First-principles data

PET-MAD-S 1.6 (machine-learned potential) predicts that the (100) surface of Ti2Pt in I4/mmm (9.4 Å film) has a surface energy of 2.44 J m-2.
MACE-MPA-0 (machine-learned potential) gives Cs<sub>2</sub>PdSe<sub>2</sub> in Pbam, No. 55 a formation enthalpy of -0.89 eV per atom.
r²SCAN+SOC predicts that neutral Au on the Cu site (Au<sub>Cu</sub>) (next to 1 Au, 1 Cu and 6 Sn) in AuCu<sub>3</sub>Sn<sub>2</sub>Bi<sub>2</sub> in P3m1, No. 156 (32-atom cell, from the pure elements) (remark: doubtful: it includes the strain energy of another functional's geometry) has a formation enthalpy of -0.31 eV.
DFT-HSE06 gives a neutral missing W atom (V<sub>W</sub>) (site 1 of 3) in Ta<sub>2</sub>W<sub>3</sub>S<sub>9</sub>Se in R3m, No. 160 (45-atom cell) a DOS within ~0.4 eV of E<sub>F</sub> of 0.296 states/eV per atom.
DFT-PBEsol predicts that Ni10AlGaAs2 in I4/mmm has a DOS within ~0.4 eV of E<sub>F</sub> of 0.412 states/eV per atom, a G<sub>H</sub> of 87.68 GPa, a Young's modulus E in the Hill approximation of 228.6 GPa, a Γ-point frequency of the computational cell's topmost phonon branch of 347.0 cm-1, a formation energy referenced to the P4/mmm phases of Ni<sub>5</sub>GaAs and Ni<sub>5</sub>AlAs of 0.798 meV atom⁻¹ and a ν (Hill average) of 0.304.
DFT-r2SCAN predicts that CaLa<sub>3</sub>Fe<sub>4</sub>O<sub>12</sub> in Pm, No. 6 has a unit cell dimension a of 5.500 Å, a lattice constant b of 7.786 Å and a length of lattice vector c of 5.517 Å.
DFT-PBEsol predicts that the (11-20) surface plane of Ru<sub>5</sub>Ni<sub>3</sub> in P3m1, No. 156 (5.3 Å film) has a workfunction of 4.55 eV.
SOGGA predicts that the (11-20) surface plane of CaCu<sub>2</sub>Al in R-3m, No. 166 (12.6 Å film) (remark: doubtful: it includes the strain energy of another functional's geometry) has a surface energy of 1.37 J m-2.
HSE12s gives PtAg<sub>8</sub> in I4/mmm, No. 139 a DOS within ~0.4 eV of E<sub>F</sub> of 0.185 states/eV per atom.
DFT-r2SCAN predicts that Al at the Si position (Al<sub>Si</sub>) (next to 2 Ge and 2 Si) in Ge<sub>2</sub>Si in C2, No. 5 (1 in 16) has a unit cell dimension a of 8.326 Å, a lattice constant b of 8.268 Å, a length of lattice vector c of 6.997 Å, a mean dopant-site bond length (CN = 4) of 2.475 Å and a relative variation of the volume per atom of 0.449 %.
DFT-PBEsol gives Nb12MoW3 in I4/mmm a volume per atom of 16.9 Å3/atom.
DFT-PBEsol gives Ta<sub>3</sub>Al in Cmcm, No. 63 a DOS within ~0.2 eV of E<sub>F</sub> of 0.513 states/eV per atom.
DFT-HSE06 gives I substituting for S (site 2 of 2) in Sc6Ge2PS3 in P-1 (1 in 9) a DOS within ~0.4 eV of E<sub>F</sub> of 0.216 states/eV per atom.
HSE03 predicts that a (10-10)-oriented slab of GdPdSb (about 8 Å thick, with Ni for the outermost Pd) (remark: doubtful) has a calculated E<sub>gap</sub> of 0.31 eV.
PET-OMat-S (machine-learned potential) predicts that Y<sub>3</sub>Fe<sub>4</sub>Ga<sub>4</sub> in I-43m, No. 217 has a volume per atom of 18.1 Å3/atom.
BEEF-vdW gives Ba<sub>9</sub>Ga<sub>4</sub> in I4/m, No. 87 (remark: doubtful: it includes the strain energy of another functional's geometry) a formation enthalpy of -0.25 eV per atom.
DFT-HSE06 gives the (110) surface plane of ScZrRuAg in P4mm, No. 99 (6.7 Å film) a workfunction of 3.95 eV.
DFT (LDA) gives the (100) surface plane of C54 RuAl<sub>2</sub> (5.9 Å film) (remark: doubtful: it includes the strain energy of another functional's geometry) a surface energy of 2.61 J m-2.
DFT-HSE06 predicts that a neutral missing W atom (V<sub>W</sub>) (site 2 of 2) in TaW<sub>2</sub>CrN<sub>4</sub> in P1, No. 1 (32-atom cell) has a DOS within ~0.4 eV of E<sub>F</sub> of 0.123 states/eV per atom, a spin polarization near the Fermi level of 7.90 %, a total spin magnetic moment of the cell of 0.266 μB and a maximum site-projected spin moment of 2.779 μB.
DFT-HSE06 predicts that Ir substituting for Rh in Sr3ScRhO6 in R-3c (1 in 4) has a calculated largest energy gap near the Fermi level of 3.964 eV and a calculated E<sub>LUMO</sub> − E<sub>HOMO</sub> of 3.964 eV.
DFT-r2SCAN gives CaTi<sub>2</sub>In<sub>2</sub>Ga<sub>2</sub> in Imm2, No. 44 a DOS within ~0.4 eV of E<sub>F</sub> of 0.736 states/eV per atom, a G<sub>H</sub> of 46.94 GPa, a Young's modulus E in the Hill approximation of 118.0 GPa, a formation energy referenced to the I4/mmm phases of CaTi<sub>2</sub>Ga<sub>4</sub> and CaTi<sub>2</sub>In<sub>4</sub> of 34.29 meV atom⁻¹, a ν (Hill average) of 0.256 and a longitudinal wave speed c<sub>L</sub> in a polycrystal of 4.889 km s⁻¹.
DFT-r2SCAN gives LaY<sub>5</sub>Al<sub>4</sub> in P4/mmm, No. 123 a formation enthalpy of -0.37 eV per atom.
rVV10 predicts that Sb substituting for S (site 3 of 3) in HfS3 in P21/m (1 in 24) (remark: doubtful: the moment doesn't fit the electron count, so bands are partly filled on this k-mesh) has a total spin magnetic moment of the cell of 0.556 μB and a maximum site-projected spin moment of 0.153 μB.
DFT-PBEsol predicts that Cd at the Ag position (Cd<sub>Ag</sub>) (next to 6 Ag and 6 Cu) in NiAg<sub>2</sub>Cu<sub>5</sub> in R3m, No. 160 (25% Cd) has a DOS within ~0.4 eV of E<sub>F</sub> of 0.498 states/eV per atom.